First-principles data

| Formula | Symmetry | Case | Functional | Remark | Magnetic moment [Bohr magnetons per atom] |
|---|---|---|---|---|---|
| orthorhombic Au5Mo3 | Cmmm | at the lattice parameters of Cr3Au5 | r2SCAN | doubtful | 0.4 |
| tetragonal PbMn4Sc4Si3 | I4mm | ferromagnetic (110) planes stacked antiferromagnetically | r2SCAN | - | 0.0 |
| tetragonal Cu5Co3 | P4/mmm | - | PBEsol+SOC | - | 0.6 |
| tetragonal Au2CoMgB | P4/mmm | - | BEEF-vdW | - | 0.2 |
| tetragonal CoTa | P4/mmm | - | HLE17 | not the ground state | 0.9 |
| tetragonal InV2FeN | P4/mmm | - | PBEsol | - | 0.4 |
| orthorhombic Mn2Pd3Fe3 | Pmmm | +1.6% equibiaxial strain in (001), other strain components zero | r2SCAN | not the ground state | 2.3 |
| tetragonal titanium tritelluride | P4/mmm | (110) biaxial strain, ε = -2% | SCAN+rVV10 | - | 0.5 |